At the DFT-PBEsol level, the In$_2$AlN$_3$ (010) surface (Imm2) (10.2 Å thick layer) shows an average distance from each atom to its closest neighbor of 1.966 angstrom, a distance between the top and bottom atomic planes of the slab of 8.289 angstrom and a shortest interatomic distance of 1.876 angstrom.
According to DFT-PBEsol, the MnP-type platinum silicide (010) surface (7.2 Å thick layer) has an average distance from each atom to its closest neighbor of 2.369 angstrom, a distance between the top and bottom atomic planes of the slab of 5.384 angstrom and a shortest interatomic distance of 2.341 angstrom.
At the DFT-r2SCAN level, the In$_2$GaAsSb$_2$ (010) surface (Imm2) (6.6 Å thick layer) shows an average distance from each atom to its closest neighbor of 2.672 angstrom, a distance between the top and bottom atomic planes of the slab of 4.848 angstrom and a shortest interatomic distance of 2.632 angstrom.
At the DFT-r2SCAN level, the (110) surface of B2 RuAl (Pm-3m) (8.4 Å film) shows an average distance from each atom to its closest neighbor of 2.572 angstrom, a distance between the top and bottom atomic planes of the slab of 6.320 angstrom and a shortest interatomic distance of 2.571 angstrom.
At the DFT-PBE level, the fluorite-type AuGa$_2$ (110) surface (8.8 Å thick layer) shows an average distance from each atom to its closest neighbor of 2.692 angstrom, a distance between the top and bottom atomic planes of the slab of 6.887 angstrom and a shortest interatomic distance of 2.651 angstrom.
At the DFT-PBE level, the MgCdZn$_2$O$_4$ (11$\bar{2}$0) surface (P3m1) (6.7 Å thick layer) shows an average distance from each atom to its closest neighbor of 1.960 angstrom, a distance between the top and bottom atomic planes of the slab of 5.630 angstrom and a shortest interatomic distance of 1.891 angstrom.
According to DFT-PBEsol, the HfZr$_2$NbN$_4$ (11$\bar{2}$0) surface (P$\bar{6}$m2) (4.6 Å thick layer) has an average distance from each atom to its closest neighbor of 2.065 angstrom, a distance between the top and bottom atomic planes of the slab of 3.005 angstrom and a shortest interatomic distance of 1.997 angstrom.
According to DFT-PBEsol, the alpha-vanadium(V) oxide (010) surface (17.5 Å thick layer) has an average distance from each atom to its closest neighbor of 1.692 angstrom, a distance between the top and bottom atomic planes of the slab of 15.89 angstrom and a shortest interatomic distance of 1.583 angstrom.
At the DFT-PBEsol level, the L12 FePd$_3$ (111) surface (6.6 Å thick layer) shows an average distance from each atom to its closest neighbor of 2.652 angstrom, a distance between the top and bottom atomic planes of the slab of 4.412 angstrom and a shortest interatomic distance of 2.620 angstrom.
At the DFT-PBEsol level, the HfZrS$_4$ (010) surface (P2$_1$/m) (3.8 Å thick layer) shows an average distance from each atom to its closest neighbor of 2.401 angstrom, a distance between the top and bottom atomic planes of the slab of 3.443 angstrom and a shortest interatomic distance of 2.339 angstrom.
According to DFT-PBEsol, the HgZnS$_2$ (11$\bar{2}$0) surface (P3m1) (5.9 Å thick layer) has an average distance from each atom to its closest neighbor of 2.322 angstrom, a distance between the top and bottom atomic planes of the slab of 4.427 angstrom and a shortest interatomic distance of 2.244 angstrom.
According to DFT-PBE, a sheet of TiSeS has an average distance from each atom to its closest neighbor of 2.461 angstrom, a thickness between the outermost atoms of 3.341 angstrom, a lattice parameter a of 3.416 angstrom, a b of 5.910 angstrom, an avg. distance from S to its 3 NNs of 2.437 angstrom and an avg. distance from Se to its 3 NNs of 2.600 angstrom.
According to DFT-PBEsol, the CsCl-type TiOs (110) surface (8.7 Å thick layer) has an average distance from each atom to its closest neighbor of 2.589 angstrom, a distance between the top and bottom atomic planes of the slab of 6.512 angstrom and a shortest interatomic distance of 2.524 angstrom.
According to DFT-PBE, the platinum dialuminide (100) surface (I4/mcm) (12.2 Å thick layer) has an average distance from each atom to its closest neighbor of 2.580 angstrom, a distance between the top and bottom atomic planes of the slab of 10.47 angstrom and a shortest interatomic distance of 2.521 angstrom.
According to DFT-PBE, the Cd$_2$SeTe (11$\bar{2}$0) surface (P3m1) (9.1 Å thick layer) has an average distance from each atom to its closest neighbor of 2.681 angstrom, a distance between the top and bottom atomic planes of the slab of 7.545 angstrom and a shortest interatomic distance of 2.604 angstrom.
According to rev-vdW-DF2, a sheet of thallium(I) iodide (Cmcm) (1-layer) has an average distance from each atom to its closest neighbor of 3.299 angstrom, a thickness between the outermost atoms of 3.478 angstrom and a lattice parameter a of 4.927 angstrom.